Si(111) with adsorbed H covering the rest of the surface, band of the Si-H stretch of SiH bonded to three Si (2 modes per cell) beside the reacting site before the step SiHCl3(g) → SiHCl2* + Cl* (at two neighbouring top atoms (bare Si and bare Si)), 1.2 nm² supercell by r²SCAN+rVV10 → mean length of the bonds involved in the stretch 1.495 Å, k_∥ (Cartesian, interatomic, along the bond) 15.9 eV/Å²
Q³ α-cristobalite SiO2(101) surface (4.9 SiOH nm⁻²), band of the C-C stretch of CH3 bonded to C (mixed with the torsion of OH bonded to Si; the lower in wavenumber of 2 such; one mode per cell) at the reacting site after the step O-HfCl3* + tBuOH → O-HfCl2(OtBu)* + HCl (earlier: HfCl4 binds at O-H and loses Cl as HCl), 1.6 nm² supercell by GGA-PBEsol (remark: the product may have lower forms) → mean length of the bonds involved in the stretch 1.521 Å
β-phase Si3N4 (0001) surface with areal densities of 6.0 NH2/nm² and 6.0 NH/nm², band of the antisymmetric N-H stretch of weakly hydrogen-bonded NH2 bonded to Hf and Si (the lower in wavenumber of 2 such; one mode per cell) at the reacting site before the step N-HfCl(NH2)2* + NH3 → N-Hf(NH2)3* + HCl (earlier: HfCl4 binds at N-H and loses Cl as HCl, then NH3 replaces the grafted group's Cl with NH2, releasing HCl (twice)), 1.5 nm² supercell by r²SCAN+rVV10 → mean length of the bonds involved in the stretch 1.015 Å, k_∥ (Cartesian, interatomic, along the bond) 40.2 eV/Å², hydrogen-bonding distance r(H···N) 2.27 Å
hydroxylated m-HfO2(-111) with 2.3 terminal and 2.3 bridging OH groups per nm², band of the Hf-O stretch of OH bonded to two Hf (mixed with the bend of OH bonded to two Hf; the higher in wavenumber of 2 such; one mode per cell) at the reacting site before the step O-H* + O-Hf(OH)3* → (O)2Hf(OH)2* + H2O (earlier: HfCl4 binds at O-H and loses Cl as HCl, then H2O replaces the grafted group's Cl with OH, releasing HCl (three times)), 1.3 nm² supercell by rev-vdW-DF2 → mean length of the bonds involved in the stretch 2.089 Å
Ru(0001), with a quarter layer of O in hcp hollows (2×2), band of the symmetric Ru-N stretch of N bonded to two C and two Ru (mixed with the motion of the slab's own bonds; skeletal bend at N bonded to two C and two Ru; one mode per cell) at the reacting site after the step Ti(NMe2)4 → Ti(NMe2)3* + NMe2*, 1.0 nm² cell by GGA-PBEsol (remark: the product may have lower forms) → mean length of the bonds involved in the stretch 2.104 Å